Compound  Space group  Functional  Remark  Result
K₂NiZr₂F₁₂·6H₂O  P2₁/c  HSE06  -  computed least direct gap 6.57 eV
Np(BH4)4  P42/nmc  r2SCAN+rVV10  -  computed least direct gap 1.60 eV; computed band gap with spin-orbit coupling 1.53 eV
rubidium rhodium neptunium sulfide Rb₂RhNp₂S₆  C2/m  HSE06  -  computed least direct gap 1.11 eV
Sr5Ag2F12  C2/m  HSE06  -  computed least direct gap 4.64 eV; computed band gap with spin-orbit coupling 4.58 eV
Sr2LaPaAs4  P2/m  r2SCAN+rVV10  -  computed least direct gap 0.66 eV; computed band gap with spin-orbit coupling 0.52 eV
Tl₂PaSb₂Se₆  C2/m  HSE06  -  computed least direct gap 1.86 eV
NiSnTeO₆  P3̄1c  HSE06  -  computed least direct gap 2.32 eV; computed band gap with spin-orbit coupling 2.31 eV
C7H6O2S5  P21  r2SCAN+rVV10  -  computed least direct gap 2.36 eV
PbB₂O₃F₂  P31m  HSE06  -  computed least direct gap 6.95 eV; computed band gap with spin-orbit coupling 6.11 eV; computed least direct gap with spin-orbit coupling 6.29 eV
rubidium lithium protactinium telluride Rb₃LiPa₂Te₆  C2/m  HSE06  -  computed least direct gap 2.47 eV
Nb₃SeI₄Br₃  P3m1  HSE06  -  computed least direct gap 1.49 eV; computed band gap with spin-orbit coupling 1.38 eV; computed least direct gap with spin-orbit coupling 1.38 eV
RbDyO2  R-3m  HSE06  4f levels left out  computed least direct gap 5.26 eV
copper chromium hafnium sulfide CuCrHfS₄  P2/m  r²SCAN  -  computed least direct gap 0.85 eV; computed band gap with spin-orbit coupling 0.81 eV
rubidium thallium iron oxide Rb₂TlFeO₄  I4̄  HSE06  -  computed least direct gap 2.70 eV; computed band gap with spin-orbit coupling 2.64 eV
cesium bismuth indium chloride Cs₂BiInCl₆  P2₁/c  r2SCAN+rVV10  -  computed least direct gap 1.67 eV; computed band gap with spin-orbit coupling 0.70 eV
Tl2LaAcS4  P2/m  HSE06  -  computed least direct gap 2.85 eV; computed band gap with spin-orbit coupling 2.64 eV; computed least direct gap with spin-orbit coupling 2.80 eV
Na4Cr2O8·3H2O  Fdd2  HSE06  -  computed least direct gap 4.50 eV; computed band gap with spin-orbit coupling 4.50 eV
Mn₂Ti₃Sn(PO₄)₆  R3  HSE06  -  computed least direct gap 1.62 eV; computed band gap with spin-orbit coupling 1.58 eV
Ba2Nb2TeO10  Pbca  HSE06  -  computed least direct gap 4.99 eV; computed band gap with spin-orbit coupling 4.96 eV; computed least direct gap with spin-orbit coupling 4.99 eV
mercury iron neptunium oxide HgFeNpO₆  P4₂nm  HSE06  -  computed least direct gap 2.04 eV
CuGa₃P₂Se₂  P4̄m2  HSE06  -  computed least direct gap 1.57 eV; computed band gap with spin-orbit coupling 1.55 eV
potassium cadmium oxide K₄CdO₃  Cc  HSE06  -  computed least direct gap 2.41 eV; computed band gap with spin-orbit coupling 2.41 eV
sodium gallium thorium chloride NaGaThCl₆  P4₂nm  HSE06  -  computed least direct gap 4.65 eV; computed band gap with spin-orbit coupling 4.62 eV; computed least direct gap with spin-orbit coupling 4.62 eV
rubidium vanadium telluride Rb₄VTe₄  P4₂/nmc  HSE06  -  computed least direct gap 1.55 eV; computed band gap with spin-orbit coupling 1.53 eV
Ni₇UO₂(BO₄)₂(BO₃)₂  Pnnm  HSE06  -  computed least direct gap 2.32 eV; computed band gap with spin-orbit coupling 2.18 eV
lanthanum magnesium ruthenium oxide La₃Mg₂RuO₉  P2₁/c  HSE06  -  computed least direct gap 2.61 eV
Na₄Si₂S₅  P1̄  HSE06  -  computed least direct gap 4.23 eV; computed band gap with spin-orbit coupling 4.20 eV
potassium radium americium oxide K₃Ra₂AmO₆  C2/m  r²SCAN  -  computed least direct gap 1.27 eV; computed band gap with spin-orbit coupling 1.08 eV
magnesium chromium oxide MgCrO₄  Cmcm  HSE06  -  computed least direct gap 3.88 eV; computed band gap with spin-orbit coupling 3.78 eV
Tl2PbCuCl6  I4mm  HSE06  -  computed least direct gap 0.45 eV
rubidium neptunium selenide Rb₂NpSe₃  C2/m  r2SCAN+rVV10  -  computed least direct gap 1.15 eV; computed band gap with spin-orbit coupling 0.98 eV
Rb₃U₃Ge₂O₁₃  P6̄2c  HSE06  -  computed least direct gap 3.85 eV